formula & symmetry & system & functional & remark & formation energy [eV] \\
\hline
BaAgInP2 & #12 & neutral Ba monovacancy, 30-atom supercell, referenced to the pure elements & r²SCAN & - & 4.14 \\
WCo2Pt & #119 & neutral W monovacancy, 36-atom supercell, referenced to the pure elements & BEEF-vdW & doubtful: it includes the strain energy of another functional's geometry & 1.67 \\
Ge6SnSe8 & - & neutral Ge monovacancy in a sheet, 30-atom supercell, referenced to the pure elements & PET-OMat-S+D3(BJ) (machine-learned potential) & - & 1.03 \\
K2Y4Cu4Se9 & C2/m & neutral K vacancy, 38-atom cell, from the pure elements & LDA & doubtful: it includes the strain energy of another functional's geometry & 3.03 \\
Zr2Pt3Si4 & #14 & neutral Si monovacancy (11-fold site), 36-atom supercell, referenced to the pure elements & SevenNet-l3i5 (machine-learned potential) & - & 0.82 \\
Sc2PbZrO6 & #146 & neutral interstitial Pb, 30-atom supercell, referenced to the pure elements & GGA-PBEsol & - & 5.76 \\
Al2B4N5As & Cm & neutral Al vacancy (site 2 of 2), 24-atom cell, from the pure elements & LAK & doubtful: it includes the strain energy of another functional's geometry & 4.79 \\
NaAgF2 & #194 & neutral F monovacancy, 32-atom supercell, referenced to the pure elements & HSE & doubtful: it includes the strain energy of another functional's geometry & 4.28 \\
NiAgS4 & #13 & neutral S monovacancy (site 2 of 2), 24-atom supercell, referenced to the pure elements & PET-OMat-S (machine-learned potential) & - & 0.59 \\
Zr3TiMo2N6 & P-1 & neutral N vacancy (next to 1 Mo, 2 Ti and 3 Zr), 36-atom cell, from the pure elements & HSE & doubtful: it includes the strain energy of another functional's geometry & 3.46 \\
HfZrTaSe6 & - & neutral Ta antisite on the Hf site in a sheet, 36-atom supercell, referenced to the pure elements & GGA-PBEsol & - & 1.49 \\
MnRu2As & #123 & neutral Mn monovacancy, 32-atom supercell, referenced to the pure elements & PET-OMat-S (machine-learned potential) & - & 0.93 \\
HgZn2S2Se & #160 & neutral interstitial S, 24-atom supercell, referenced to the pure elements & LDA & doubtful: it includes the strain energy of another functional's geometry & 2.21 \\
In2B2PAs3 & #8 & neutral B monovacancy (site 1 of 2), 32-atom supercell, referenced to the pure elements & GGA-PBEsol & - & -1.59 \\
ScInGa2O6 & #8 & neutral O monovacancy (next to 1 Ga), 30-atom supercell, referenced to the pure elements & LDA & doubtful: it includes the strain energy of another functional's geometry & 4.84 \\
WMo3S2Se6 & #6 & neutral Mo monovacancy (site 3 of 3), 24-atom supercell, referenced to the pure elements & HSE & doubtful: it includes the strain energy of another functional's geometry & 6.09 \\
VWRu6 & #187 & neutral Ru monovacancy (site 1 of 2), 24-atom supercell, referenced to the pure elements & GGA-PBEsol & - & 2.63 \\
SrTcO3 & #74 & neutral O monovacancy (5-fold site), 30-atom supercell, referenced to the pure elements & r²SCAN & - & 4.11 \\
Cd6SeTe5 & #1 & neutral O at an interstitial site, 24-atom supercell, referenced to the pure elements & HSE & - & 0.07 \\
Mn2Pt9Pd & P4/mmm & neutral Pt vacancy (site 1 of 4), 48-atom cell, from the pure elements & MACE-MPA-0 (machine-learned potential) & - & 1.53 \\
Mg3Y3CuGe2 & #189 & neutral Y monovacancy, 27-atom supercell, referenced to the pure elements & PET-OMat-S (machine-learned potential) & - & 2.92 \\
CaPd2Sn & #59 & neutral Pd antisite on the Sn site, 32-atom supercell, referenced to the pure elements & HSE & doubtful: it includes the strain energy of another functional's geometry & 1.27 \\
Sn2Ge3S2Se3 & Cm & neutral Ge vacancy (next to 2 S and 4 Se), 30-atom cell, from the pure elements & PET-OMat-S (machine-learned potential) & - & 0.24 \\
MgAu2O4 & #15 & neutral Au antisite on the Mg site, 28-atom supercell, referenced to the pure elements & SevenNet-l3i5+D3(BJ) (machine-learned potential) & - & 6.32 \\